a mean-field microkinetic model on rev-vdW-DF2 (worse than guessing on published processes) run on thermal Ir ALD process (precursor: Ir(C2H4)2(C5H5), reactant: O3, substrate: Ir(100)), doses: 10 Pa for 2 s then 100 Pa for 10 s, with 5 s purges (remark: this model missed its lab check; the model has no sink for the precursor's carbon, so any that stays limits growth; no sign that the precursor is stable; the precursor may go on decomposing, so the real window may end far lower; the film may be impure; near this end, the outcome rests on a by-product's vapour pressure, which is very unsure; near this end, etching may be this functional's error) finished: high-temperature end of the ALD window for a scan from 50 to 400 °C = 375 °C
ωB97M-V/SMD//B3LYP-D4 run on water-induced In–N bond scission in aqueous In(OH)2(H2O)-NHIn(OH)2(H2O) (a molecular model of InN), 3 extra explicit H2O, pure water, hydrolysis reaction (remark: this method missed its lab check; includes the metal's uptake of water; the metal may hold too few waters; forms with a further bridge, which can be much lower, were left out) finished: complexation free energy at 25 °C (reactant complex minus separated reactants) = -35.4 kJ/mol, relative free energy of the transition state with respect to the separated reactants, In-N scission and H transfer at 25 °C = 20.9 kJ/mol, G_rel of the product complex (25 °C, reference: infinitely separated reactants) = -43.1 kJ/mol
RPBE molecular dynamics run on fluorinated monoclinic HfO2(-111), with 18.3 F per nm², after adding 6.1 HF per nm², one impact of a neutral 50 eV Ar atom, at normal incidence, lateral offsets 1.12 Å from H (2.2 Å down from the top) and 0.58 Å from O (2.9 Å down from the top), surface at 0 K (remark: not checked against measurements; one trajectory, not a mean) finished: max. Ar depth relative to the highest host atom (positive below, negative above) = 4.14 angstrom, highest recoil energy among substrate atoms = 23.62 eV
RPBE on rescaled r2SCAN geometries run on RuAl (Pm-3m), Mn-Mn pair (Mn on Al's site), CsCl type structure, 108-site supercell, 3.02 Å apart, on lattice sites 2.98 Å apart, sharing 4 host neighbours, parallel moments (remark: not checked against measurements; the lone Mn would take another site where the host is poor in Ru) finished: binding energy of the complex (positive if association is favoured) = -0.095 eV
r2SCAN run on amorphous Ga-Zn oxide (Ga:Zn = 2:1), O atom (bonded to 3 Ga and 1 Zn; 2.91 Å from the defect) at an O vacancy holding one H (charge +1; as H on metal; the missing O was bonded to 2 Ga and 1 Zn; nearest metals Ga at 1.7 Å, Zn at 2.0 Å, Ga at 2.5 Å, Zn at 2.9 Å and Ga at 3.1 Å) (remark: such values missed their lab check; a learned potential made the glass; includes a lasting rearrangement of the glass) finished: ¹⁷O C_Q = -3.46 MHz, asymmetry ηQ of the quadrupole coupling tensor = 0.65
r2SCAN+rVV10 run on densified form of amorphous SiO2, reaction Si-O + H2 → Si-H + H-O of one molecule with one Si-O bond, reacted configuration for one typical 1.61 Å bond, starting first shell of attacked Si: 4 O, of departing O: 2 Si, starting angle at O 142° (remark: the glass is a bond-switching model) finished: Bader charge on the attacked Si atom = 3.12 e, leaving O Bader charge = -1.47 e, Bader charge q of the attacking H from the incoming molecule = -0.65 e, Bader charge of the transferred hydrogen = 0.66 e
rev-vdW-DF2 run on CH3CCH2 adsorbed on Si/Ti-terminated Ti5Si3(0001) (remark: the program warned about an electronic state; some starts fell apart, so it may be short-lived) finished: Bader net charge Q_ads = -1.35 e, work function shift on adsorption at 1 adsorbate per 1.44 nm² = -0.40 eV, highest harmonic wavenumber of the adsorbate = 2979 cm⁻¹
optB88-vdW on rev-vdW-DF2 geometries run on clean Pd(111) single-crystal surface, ordered monolayer of the thiol C4H10S (R-SH → RS* + ½ H2, R = butyl), areal density 4.36 nm⁻², 2-molecule supercell (remark: not checked against measurements; r2SCAN+rVV10's magnetism here may be an artefact) finished: average reaction energy per adsorbate (uncoated surface and gas as reference, negative = favourable) = -1.88 eV
r2SCAN run on gallium zinc oxide (amorphous, 5 Ga per 1 Zn), Ga atom (bonded to 4 O; 2.39 Å from the defect) at an O vacancy holding two H (charge +2; as one H on metal and a hydroxyl; the missing O was bonded to 2 Ga and 1 Zn; nearest metals Ga at 1.8 Å, Ga at 2.1 Å, Zn at 2.5 Å, Ga at 2.9 Å and Ga at 3.1 Å) (remark: not checked against measurements; a learned potential made the glass; without the cell's charged background, about 0.2 eV higher per unit of positive charge; with the core hole its sign may differ) finished: Ga 1s binding energy shift without final-state effects, relative to the Ga average in the defect-free film = 0.73 eV, initial-state Ga 1s core-level binding energy shift relative to the same atom in the defect-free structure = 0.48 eV
r2SCAN+rVV10 run on TaCl5/hexagonal La2O3(0001) (clean), not dissociated, surface concentration 0.83E14 cm-2 finished: sum of the net atomic Bader charges over the adsorbate = -0.38 e, adsorption-induced vacuum level shift = 1.16 eV
ωB97M-V/SMD//B3LYP-D4 run on transition state in the aqueous oxidation of the Ge-Ge bond of GeH3-GeH3 (a cluster model of germanium) by H2O2 with HF, 3 further explicit waters, etchant at 1 mol/L, its parts already together, one-step oxidation; at this point: 2 Ge-O bonds form, Ge-Ge breaks, O-O breaks and H transfer (remark: probably too high, as this functional overestimates saddles with a long O-O bond) finished: Ge-Ge Wiberg bond order (bond to the leaving group) = 0.68, IAO charge on the central Ge atom = 0.38 e, IAO charge on the leaving Ge = 0.39 e, Wiberg index of the developing Ge···O bond = 0.24
PBEsol run on uncovered (110) face of molybdenum, band of the symmetric Mo-O stretch of O bonded to three Mo (one mode per cell) at the reacting site after the step OMe* → O* + CH3* (earlier: OMe is adsorbed alone), 1.1 nm² supercell (remark: the product may have lower forms) finished: average length of the bonds undergoing the stretching vibration = 2.047 angstrom